Calculated properties

r²SCAN+rVV10 predicts that a neutral Se vacancy (site 2 of 7) in TaW3SSe7 (space group Pm) (24-atom cell) has an average nearest-neighbor outward relaxation at the defect site of -0.178 Å and a maximum atomic displacement in the host lattice of 0.215 Å.

DFT-HSE06 gives Zn2Ag6Au (space group C2/m, monoclinic) (remark: doubtful) a near-Fermi-level density of states (DOS, window half-width ≈ 0.2 eV) of 0.256 states/eV per atom.

DFT-r2SCAN gives a Pb3Li8(110) slab (space group C2/m, monoclinic) (4.0 Å film) a surface energy of 0.57 J/m2.

HISS gives a PtCoFe2B2(110) slab (space group Fmm2, orthorhombic) (5.5 Å film) (remark: doubtful: the run may have ended in a false, metastable or unconverged electronic or spin state) a work function Φ of 4.33 eV.